- monoclinic hafnium zirconate [#7], (Al_Hf + V_O) complex, polar orthorhombic phase, Hf and Zr in alternate (001) planes, charge +1, on the O site with 2 Hf at 2.04 to 2.13 Å and 1 Zr at 2.17 Å: DFT (r2SCAN) (remark: such values missed their lab check, which had only other elements) initial-state Zr 3d binding-energy shift from the perfect crystal (one atom 3.2 Å from the defect's centre) 0.18 eV, initial-state Hf 4f binding-energy shift from the perfect crystal (one atom 3.3 Å from the defect's centre) 0.12 eV, initial-state Zr 3d binding-energy shift from the perfect crystal (one atom 3.4 Å from the defect's centre) 0.31 eV, initial-state Zr 3d binding-energy shift from the perfect crystal (one atom 3.9 Å from the defect's centre) 0.04 eV, initial-state Zr 3d binding-energy shift from the perfect crystal (one atom 5.6 Å from the defect's centre) 0.38 eV
- aqueous reaction with reactants H2O2 and GeH(GeH3)(SiH3)2 and products H2O and GeH(GeH3)(SiH3)(OSiH3), undissociated molecules at 1 mol/L in pure water, no explicit solvent: ωB97M-V/SMD//B3LYP-D4 (remark: checked against only a few measurements) Gibbs energy of reaction at 25 °C -412.6 kJ/mol, electronic energy of reaction -426.3 kJ/mol
- a-InGaO (In:Ga = 1:1), O atom (bonded to 2 In and 1 Ga; 3.43 Å from the defect) at an O vacancy (charge +2; the missing O was bonded to 4 In; nearest metals In at 2.1 Å, In at 2.2 Å, In at 2.5 Å, In at 2.7 Å and Ga at 3.7 Å): DFT (r2SCAN) (remark: not checked against measurements; a learned potential made the glass; without the cell's charged background, about 0.2 eV higher per unit of positive charge; with the core hole its sign may differ) initial-state O 1s binding-energy shift (relative to its element's mean in the defect-free film) -0.13 eV, initial-state O 1s binding-energy shift (relative to the same atom without the defect) 0.11 eV
- gaseous Fe(CO)⁻, quartet, anion of: carbonyliron: ωB97X-D3(BJ) Hirshfeld charge on the Fe atom -0.60 e, Hirshfeld charge on the carbonyl ligand -0.40 e, Hirshfeld spin population on the Fe atom 3.46, Hirshfeld spin population on the carbonyl ligand -0.46